Computed values

post-aragonite SrCO3 in Pmmn by r2SCAN+rVV10 => D_calc 4.31 g cm⁻³, cohesive energy per atom 6.07 eV per atom [measured: SrCO3 (Pnma): density = 3.7 g/cm³ (288 to 298 K)]
AlBeMgB13 in C2/m, monoclinic by r2SCAN meta-GGA => D_calc 2.61 g cm⁻³, cohesive energy per atom 5.63 eV per atom